Compound & Space group & System & Method & Result \\
\hline
K4SbTaO6 & No. 143 & - & MACE-MPA-0 (machine-learned potential) & V/N 17.9 Å^3/atom \\
WMo2ReS8 & No. 156 & biaxial ε∥ = +0.5%, (0001) plane & PBE+D3(BJ) & net spin moment 0.03 μ_B/atom \\
LaHfN2 & P4/mmm & - & PBEsol & lattice parameter a 3.458 Å; unit cell dimension c 4.871 Å; density 9.845 g/cc; ⟨dNN⟩ 2.436 Å \\
Sn2GeSiO8 & No. 65 & - & PBE & directionally averaged hole effective mass (harmonic mean) 1.505 m_e \\